First-principles data

Crystal	Space group	Case	Method	Near-Fermi-level density of states (DOS, window half-width ≈ 0.4 eV) [states/eV per atom]
AuY4AsSe2	P2/m	neutral point defect V_Y (next to 2 As, 1 Au and 3 Se), 32-atom supercell	HSE06 hybrid DFT	0.455